transition-state theory on HSE06-D3(BJ)//r2SCAN+rVV10 run on dried a-SiO2 with strained, exposed Si sites and 1.4 free OH/nm², reaction O-H* + SiMe3(NMe2) → O-SiMe3* + HNMe2 (SiMe3(NMe2) = (dimethylamino)trimethylsilane), 1.45 nm² slab cell, gas phase at 10 Pa (remark: r2SCAN+rVV10 missed its lab check on sticking probabilities; one patch of a glass that a learned potential made; the slab has a lower form; with estimated vibrations) finished: base-10 logarithm of the per-site net rate in s⁻¹ at 150 °C, assuming no competing reactions = -2.0, base-10 logarithm of the per-site net rate in s⁻¹ at 250 °C, assuming no competing reactions = 1.1, base-10 logarithm of the per-site net rate in s⁻¹ at 350 °C, assuming no competing reactions = 1.5, base-10 logarithm of the per-site net rate in s⁻¹ at 450 °C, assuming no competing reactions = 1.2
transition-state theory on r2SCAN+rVV10 run on NH2/NH-terminated amorphous Si3N4 (4.3 NH2/nm², 4.3 NH/nm²), reaction [CO2]H* + RuO4 → [CO2]ORuO2(OH)* at a full inhibitor layer of HCOOH (bound by HCOOH + NH2* → CHO2* + NH3; 4.3 per nm²), 1.16 nm² slab cell, gas phase at 10 Pa (remark: not checked against measurements; its edge-sharing tetrahedra may be unusually reactive; one patch of a glass that a learned potential made; the slab has a lower form; with estimated vibrations) finished: base-10 logarithm of the per-site net rate in s⁻¹ at 150 °C, assuming no competing reactions = -1.8, base-10 logarithm of the per-site net rate in s⁻¹ at 250 °C, assuming no competing reactions = -1.6, base-10 logarithm of the per-site net rate in s⁻¹ at 350 °C, assuming no competing reactions = -1.3
transition-state theory on r2SCAN+rVV10 run on bare Ru(0001) surface, reaction Hf(NEtMe)4 → C12H31HfN4* + H* (by C-H scission; Hf(NEtMe)4 = tetrakis(ethylmethylamido)hafnium) at a full inhibitor layer of acetic acid (bound by AcOH → C2H3O2* + ½ H2; 7.6 per nm²), 1.57 nm² slab cell, gas phase at 10 Pa (remark: not checked against measurements; from a constrained structure, not a true saddle; the final products' energy is unknown; the inhibitors move aside, over an unknown barrier; with estimated vibrations) finished: base-10 logarithm of the per-site net rate in s⁻¹ at 150 °C, assuming no competing reactions = -40.3, base-10 logarithm of the per-site net rate in s⁻¹ at 250 °C, assuming no competing reactions = -33.9, base-10 logarithm of the per-site net rate in s⁻¹ at 350 °C, assuming no competing reactions = -29.6
transition-state theory on optB88-vdW//r2SCAN+rVV10 run on amorphous Al2O3 with 7.2 OH per nm², reaction [C2H5O]* + HfCl4 → Cl* + [C2H5O]HfCl3 at a full inhibitor layer of ethanol (bound by EtOH + OH* → C2H5O* + H2O; 5.4 per nm²), 1.11 nm² cell, gas at 10 Pa (remark: not checked against measurements; from a constrained structure, not a true saddle; one patch of a glass that a learned potential made; the slab has a lower form; with estimated vibrations) finished: base-10 logarithm of the per-site net rate in s⁻¹ at 150 °C, assuming no competing reactions = 4.1, base-10 logarithm of the per-site net rate in s⁻¹ at 250 °C, assuming no competing reactions = 3.8, base-10 logarithm of the per-site net rate in s⁻¹ at 350 °C, assuming no competing reactions = 3.3
transition-state theory on rev-vdW-DF2//r2SCAN+rVV10 run on bare W(110) surface, reaction Hf(OtBu)4 → Hf(OtBu)3* + OtBu* (Hf(OtBu)4 = tetrakis(tert-butoxo)hafnium) at a full inhibitor layer of butanal (bound by butanal → C4H7O* + ½ H2; 4.0 per nm²), less one molecule per cell,, 1.48 nm² slab cell, gas phase at 10 Pa (remark: not checked against measurements; from a constrained structure, not a true saddle; with estimated vibrations) finished: base-10 logarithm of the per-site net rate in s⁻¹ at 150 °C, assuming no competing reactions = -33.7, base-10 logarithm of the per-site net rate in s⁻¹ at 250 °C, assuming no competing reactions = -28.7, base-10 logarithm of the per-site net rate in s⁻¹ at 350 °C, assuming no competing reactions = -25.3
transition-state theory on optB88-vdW//r2SCAN+rVV10 run on amorphous HfO2 surface bearing 6.7 OH groups per nm², reaction HfCp2Me2 → Hf(C5H5)2Me* + Me* (HfCp2Me2 = bis(cyclopentadienyl)dimethylhafnium), 1.19 nm² slab cell, gas phase at 10 Pa (remark: r2SCAN+rVV10 missed its lab check on sticking probabilities; a lower path may exist; one patch of a glass that a learned potential made; the product can fall back, so it assumes a further step that takes 1 s; with estimated vibrations) finished: base-10 logarithm of the per-site net rate in s⁻¹ at 150 °C, assuming no competing reactions = -5.6, base-10 logarithm of the per-site net rate in s⁻¹ at 250 °C, assuming no competing reactions = -6.1, base-10 logarithm of the per-site net rate in s⁻¹ at 350 °C, assuming no competing reactions = -7.7, base-10 logarithm of the per-site net rate in s⁻¹ at 450 °C, assuming no competing reactions = -8.8